Simulation summary

Compound, Symmetry, Theory, Partial DOS of Lu 5d states at EF per eV and Lu atom, Partial DOS of Lu 4f states at EF per eV and Lu atom, Partial DOS of Ni 3d states at EF per eV and Ni atom
LuNi₂Be₃, P6/mmm, r²SCAN, 0.56, 0.006, 0.42